Computed values

CuTiV [Cmmm, orthorhombic] was studied in GGA-PBEsol, where its formation energy from the elements equals 0.01 eV/atom.

Mg2Pd6B [Fm-3m] (+3% uniaxial strain along [110]) was studied in r²SCAN, where its ρ equals 8.767 g/cc, its average nearest-neighbor distance equals 2.241 Å, its distance from magnesium to the closest atom in its first coordination shell equals 2.840 Å, its d_max from Mg to its first coordination shell equals 2.936 Å and its mean lateral strain ε_lat equals -0.977 %.